## Al/Ta-substituted SrZrO3 in the perovskite structure (1 Zr-site Al and 1 Zr-site Ta per 8 f.u.), most stable of the configurations tested, unstressed P-1 structure
r2SCAN+rVV10 results
remark: not checked against measurements
effective coordination number of Zr: 6
largest displacement of Zr from its ideal site: 0.00 Å
mean bond length of Ta: 1.991 Å
shortest bond of Ta: 1.987 Å
effective coordination number of Ta: 6
largest displacement of Ta from its ideal site: 0.00 Å

## wurtzite AlN (space group P63mc), Ca on Al's site next to Ti on Al's site, charge -1, spin 1/2, about Cs symmetry, nucleus: N with 2 Al at 1.84 Å, 1 Ti at 1.90 Å and 1 Ca at 2.26 Å, 1.9 Å from the atom with the most spin
DD-PBE0 on HSE06 geometries results
isotropic ¹⁴N hyperfine coupling a: -3.78 MHz
axial ¹⁴N hyperfine coupling b (A∥ = a + 2b): -0.71 MHz
quadrupole coupling eQVzz/h of ¹⁴N: 0.60 MHz
net spin on the atom (in its Voronoi cell): -0.004 electrons

## hydrolytic cleavage of the germanium–silicon bond of the SiGe model compound GeH3-SiH3 by H3O⁺ in aqueous acid, 1 M etchant, +3 explicit H2O, direct reaction, no adduct formed
DLPNO-CCSD(T)/CBS//B3LYP-D4 plus ωB97M-V/SMD solvation results
remark: this method missed its lab check; the change with temperature is unreliable; ωB97M-V's barriers for Ge and SiGe are far above those from measured etch rates
log10 of the Eyring rate per bond in s⁻¹ (80 °C, 1 mol/L of etchant): -20.3
log10 of the Eyring rate per bond in s⁻¹ (160 °C, 1 mol/L of etchant): -15.7

## Al3Ti (space group I4/mmm), freestanding NW (wire axis ∥ [110], D = 0.94 nm), D0_22, 24-atom repeat unit (Al18Ti6)
PBEsol on rescaled r2SCAN geometries results
remark: not checked against measurements
excess energy over the bulk crystal (0 K): 0.793 eV/atom
excess energy per nominal surface area (0 K): 1.91 J/m²

## Ti/Ru(0001) (single adatom, 3% biaxial tensile strain)
r2SCAN+rVV10 results
remark: not checked against measurements
hopping diffusion barrier in the easiest direction: 0.397 eV

## gaseous Y(OAc)3, name: tris(acetato)yttrium
G0W0@ωB97X-D3(BJ)//ωB97X-D3(BJ) results
remark: not checked against measurements
binding energy of occupied level 7 (counted from the highest, with levels of like energy grouped): 16.1 eV
binding energy of occupied level 8 (counted from the highest, with levels of like energy grouped): 16.2 eV
binding energy of occupied level 9 (counted from the highest, with levels of like energy grouped): 16.4 eV
binding energy of occupied level 10 (counted from the highest, with levels of like energy grouped): 16.5 eV
binding energy of occupied level 11 (counted from the highest, with levels of like energy grouped): 18.4 eV
binding energy of occupied level 12 (counted from the highest, with levels of like energy grouped): 24.2 eV

## N on O's site near the interface of amorphous HfO2 on amorphous InGa3Zn2O8, 0.1 Å into the amorphous InGa3Zn2O8 from interface 1, at a site bonded to 2 Hf + 1 In
HSE06 results
remark: one site in one model; one charge is only metastable; the glass itself may hold the carrier; includes a wider rearrangement of the stack; not converged with the cell's size; this method missed its lab check
transition level above valence band of amorphous HfO2 (+2/-1): 2.37 eV
transition level below conduction band of amorphous HfO2 (+2/-1): 3.18 eV

## vacancy on an O site with 2 Al taking the place of 2 neighbouring Hf near the monoclinic HfO2(001)/a-SiO2 interface, z = 0.2 Å into m-HfO2, with z = 0 at interface 1
HISS results
remark: one site in one model; a nearby site is lower; a lower state of another sort isn't counted; the same calculation in HSE06 missed its lab check
transition level above valence band of monoclinic HfO2 (+1/0): 1.69 eV
transition level above valence band of monoclinic HfO2 (0/-1): 4.74 eV

## ordered GeSe0.25S0.75 (space group P-1), lanthanum replacing germanium (La_Ge), ordered compound, not a random alloy, Wyckoff site 2i, 3 × S at d_avg = 2.44 Å
HSE06 results
remark: a further charge may be stable; this method missed its lab check
highest stable charge: 1 e
lowest stable charge: 0.00 e

## Te-doped AlP (F-43m, 7.6×10²⁰ cm⁻³, 3.12% of P sites substituted), periodically repeated neutral dopants, lattice constants fixed at the undoped r2SCAN values, no SOC
r2SCAN results
remark: the same calculation in HSE06 missed its lab check
optical effective mass (undoped host with as many electrons in rigid bands): 0.422 m_e
unscreened plasma energy (undoped host with as many electrons in rigid bands): 1.58 eV

## the reaction Al(CH3CH(CH2)CH3)2F* → Al(CH3CH(CH2)CH3)F* + CH3CH(CH2)CH3* on Al-terminated D023-ZrAl3(110)
RPBE//rev-vdW-DF2 results
remark: this method puts whole depositions too far uphill
reaction energy (each species adsorbed separately): -0.35 eV

## pre-reaction complex of the gas-phase ligand exchange CuCl + GeH4 → CuH + GeH3Cl, in the singlet electronic state
ωB97X-D3(BJ) results
Cu-Cl distance (bond that the reaction breaks): 2.09 Å
Cu-Cl Mayer bond order (bond that the reaction breaks): 0.99
Ge-H distance (bond that the reaction breaks): 1.63 Å
Ge-H Mayer bond order (bond that the reaction breaks): 0.56
Cu-H distance (bond that the reaction forms): 1.60 Å
Cu-H Mayer bond order (bond that the reaction forms): 0.41

## reaction of RuCl2(CO)3 with HI to form RuClI(CO)3 and HCl in the gas phase
ωB97X-D3(BJ) results
Ru-Cl distance (reacting bond in the first reactant): 2.31 Å
Ru-Cl Mayer bond order (reacting bond in the first reactant): 0.95
Hirshfeld charge on the Ru in the first reactant: 0.39 e
H-I distance (reacting bond in the second reactant): 1.61 Å
H-I Mayer bond order (reacting bond in the second reactant): 0.99

## substrate-free HfO2 film with a thickness of 6 cation layers, cut parallel to the (010) plane of the polar Pca21 crystal, polar along c, peroxide formed by adding 2 O to each face of the 26 Å² cell
LDA on r2SCAN+rVV10 geometries results
remark: not checked against measurements; the bare film is only metastable
energy change from the bare film (per O added as a peroxide, taking up O2, negative if favorable): -0.233 eV

## gallium zinc oxide (amorphous, 2 Ga per 1 Zn), O atom (bonded to 2 Ga and 1 Zn; 3.61 Å from the defect) at an O vacancy (charge 0; the missing O was bonded to 2 Ga and 1 Zn; nearest metals Ga at 1.4 Å, Ga at 1.7 Å, Zn at 2.3 Å, Ga at 3.1 Å and Ga at 3.1 Å)
HSE06 on r2SCAN geometries results
remark: such values missed their lab check; a learned potential made the glass
quadrupole coupling C_Q of ¹⁷O: 5.83 MHz

## nitrided SiO2 layer on the basal faces of 4H-SiC, O vacancy (charge +2; 4.3 Å into the amorphous SiO2 from the interface at the C face (000-1) of 4H-SiC; nearest its centre are O at 2.3 Å, O at 2.6 Å and Si at 2.7 Å) in a stack
PBEsol on HSE06 geometries results
remark: atoms' shifts narrowly missed their lab check; one small model of the interface; atoms move off their sites
initial-state O 1s binding-energy shift caused by the defect (one atom 2.3 Å from the defect's centre): 2.08 eV
initial-state O 1s binding-energy shift caused by the defect (one atom 2.6 Å from the defect's centre): 2.08 eV
initial-state Si 2p binding-energy shift caused by the defect (one atom 2.7 Å from the defect's centre): 2.62 eV
initial-state O 1s binding-energy shift caused by the defect (one atom 2.7 Å from the defect's centre): 1.03 eV
initial-state O 1s binding-energy shift caused by the defect (one atom 2.8 Å from the defect's centre): 2.26 eV
initial-state O 1s binding-energy shift caused by the defect (one atom 2.9 Å from the defect's centre): 1.89 eV

## Ga2O3 with an amorphous structure, Ga atom (neighbours O at 1.82, 1.97, 2.06 and 2.09 Å; H at 1.57 Å; nearest metal Ga at 3.12 Å; 1.57 Å from the defect) at an O vacancy holding one H (charge -1; as H on metal; the missing O was bonded to 3 Ga; nearest metals Ga at 1.4 Å, Ga at 1.7 Å, Ga at 2.1 Å, Ga at 3.1 Å and Ga at 3.5 Å)
HSE06 on r2SCAN geometries results
remark: such values missed their lab check; a learned potential made the glass; metals trap two of the electrons
quadrupole coupling C_Q of ⁷¹Ga: -48.8 MHz
field-gradient asymmetry η: 0.20

## thermal ALD of RuAl on Al/Ru-terminated RuAl(110) from Ru(acac)3, then AlH(CH3)2, doses: 10 Pa for 2 s then 100 Pa for 10 s, with 5 s purges, acac: acetylacetonate
a mean-field microkinetic model on rev-vdW-DF2 (worse than guessing on published processes) results
remark: this model missed its lab check; the precursor already loosens a ligand as it lands; the model has no sink for the precursor's carbon, so any that stays limits growth; the cycles deposit an excess of the co-reactant's metal, with solid C favoured; the co-reactant alone keeps depositing its own metal; not yet steady
net Al growth per cycle (200 °C): 15 atoms/nm²
net Ru growth per cycle (200 °C): 0.00 atoms/nm²

## indium gallium oxide (amorphous, 1 In per 5 Ga), Ga atom (neighbours O at 1.82, 1.85, 1.90 and 1.90 Å; nearest metal Ga at 3.11 Å; 2.47 Å from the defect) at interstitial H (charge +1; as a hydroxyl; nearest metals Ga at 2.3 Å, Ga at 2.5 Å, Ga at 2.6 Å, Ga at 3.0 Å and Ga at 3.2 Å)
HSE06 ΔSCF on r2SCAN geometries results
remark: not checked against measurements; a learned potential made the glass; without the cell's charged background, about 0.2 eV higher per unit of positive charge
core-level Ga 2p binding-energy shift (relative to its element's mean in the defect-free film): 0.31 eV

## ordered Mg0.75Cd0.25Te (space group P-43m), scandium replacing cadmium (Sc_Cd), ordered phase of the alloy
HSE06 results
remark: spin-orbit coupling matters here, and is left out; less sure for a partly filled d or f shell; the host's gap may be too narrow; this method missed its lab check
transition level above valence band (+1/0): 2.15 eV
transition level below conduction band (+1/0): 0.61 eV

## amorphous 1:3:2 indium-gallium-zinc oxide, 13 non-hydroxyl O atoms (those within 4 Å of the defect) at interstitial H (charge +1; as a hydroxyl; nearest metals Ga at 2.5 Å, Ga at 2.5 Å, Ga at 3.3 Å, Zn at 3.4 Å and Ga at 3.5 Å)
r2SCAN results
remark: not checked against measurements; a learned potential made the glass; without the cell's charged background, about 0.2 eV higher per unit of positive charge
mean initial-state O 1s binding-energy shift (relative to the same atoms without the defect): 0.13 eV

## neutral hydrolysis of the Hf–N bond of Hf(OH)3-NH2 (a model cluster for the oxidized hafnium nitride surface) in water, hydrolysis in pure H₂O, 3 explicit waters in addition to the reactants
B3LYP-D4/C-PCM results
remark: this method missed its lab check; the metal has fewer neighbors than in many solids, so may react far more easily than its film; the metal may hold too few waters; ωB97M-V's barriers on metals are below measured ones
Gibbs energy rise at 25 °C (between the two points that set ωB97M-V's barrier): 60.0 kJ/mol

## P on Ta's site in amorphous TaC, mean over sites
RPBE on r2SCAN geometries results
remark: not checked against measurements; a learned potential made the glass; some hops don't start from their lowest state; sites were chosen for an easy hop of the host's atom
barrier to hop into a neighbouring Ta vacancy: 0.56 eV

## GeH2(SiH3)-SiH3 + H2O2 reaction in water (Ge–Si bond oxidation, cluster model of SiGe), microsolvated with 1 extra H2O, 1 mol·L⁻¹ etchant, oxidation in several steps
PBE0-D3(BJ)/SMD//B3LYP-D4 results
remark: this method missed its lab check; ωB97M-V's barriers for Ge and SiGe are far above those from measured etch rates
Gibbs energy barrier at 25 °C (largest rise from the reactants or any minimum reached first): 141.3 kJ/mol
log10 of the Eyring rate per bond in s⁻¹ (25 °C, 1 mol/L of etchant): -12.0